| Compound | Case | Theory | Remark | log10 uptake-rate ratio, Ru(0001) over SiO$_2$, at 150 °C (lower bound) | log10 uptake-rate ratio, Ru(0001) over SiO$_2$, at 250 °C (lower bound) | log10 uptake-rate ratio, Ru(0001) over SiO$_2$, at 350 °C (lower bound) | Upper limit of the log10 uptake-rate ratio Ru(0001)/SiO$_2$ at 150 °C | Upper limit of the log10 uptake-rate ratio Ru(0001)/SiO$_2$ at 250 °C | Upper limit of the log10 uptake-rate ratio Ru(0001)/SiO$_2$ at 350 °C |
|---|---|---|---|---|---|---|---|---|---|
| pristine Ru(0001) compared to a-SiO$_2$ with a surface OH density of 4.1 per nm² | initial uptake of (1-ethyl-1,4-cyclohexadiene)(ethylbenzene)ruthenium after the inhibitor 3-hexyne (100 Pa; a full layer wherever it stays), precursor at 10 Pa | transition-state theory on rev-vdW-DF2//r2SCAN+rVV10 (no better than guessing on published processes) | this method missed its lab check on sticking probabilities; first steps on ideal surfaces, not a film's selectivity; one patch of a glass that a learned potential made; the limits are for a further step that takes 1 s or no time; the reference surface relaxed to a lower form; the slab has a lower form; this approach missed its lab check on selectivity; uptake on Ru(0001) is rough; uptake on SiO2 is rough | -93.5 | -75.4 | -62.9 | -87.4 | -67.6 | -55.8 |